We ran HSEsol on VWCr2 in Fm-3m, #225 and found that its calculated band-gap energy is 0.00 eV. We ran LDA on CsRbNa2TiTe4 in P2, #3 and found that its calculated band-gap energy is 1.06 eV. We ran PBEsol on SrP4 in P21/c, #14 (remark: doubtful: the gap is so narrow that the bands may be crossed or inverted) and found that its calculated band-gap energy is 0.09 eV. When FeIr2Mg3 in P4/mmm, #123 is calculated with r2SCAN (remark: not the ground state), the crystallographic density Dx is 9.377 g cm⁻³, the ⟨dNN⟩ is 2.658 Å, the a is 3.206 Å, the unit-cell edge length c is 8.843 Å and the average Mg-site bond length (first coordination sphere) is 2.849 Å. When diyttrium trisulfide (Y2S3) in C2/c, #15 is calculated with PBEsol, the calculated minimum vertical band gap is 1.696 eV. Experimentally, Y2S3 (monoclinic, P21/m) has a band gap of 2.58 eV. We ran LDA on TiTe2S in P21/m, #11 (remark: doubtful: it includes the strain energy of another functional's geometry) and found that its ΔH_mix relative to TiS3 (P21/m) and TiTe3 (P21/m) is -9.540 meV atom⁻¹. When Ga3AlN3Sb in Cm (on the lattice of In3AlN3Sb) is calculated with HSE06, the calculated band-gap energy is 0.28 eV. We ran rVV10 on AgLaPt in P4/nmm, #129 and found that its calculated band-gap energy is 0.00 eV.